Simulation summary

Calculations on Nb5 O13 Rb1 in P2/c with DFT-r2SCAN yield a formation energy of -2.9 eV per atom.

With HSE06+D3, we obtain for LiCu2SbS4 in I-4 a formation energy of -0.5 eV per atom.